formula  space group  method  harmonic average of the effective mass of holes over crystal directions [m_0]
As3N5  No. 15  vdW-DF-C09  1.033